gaseous Au(PMe3) (name: (trimethylphosphine)gold) was studied in ωB97X-D3(BJ), where its Au-P distance equals 2.325 Å.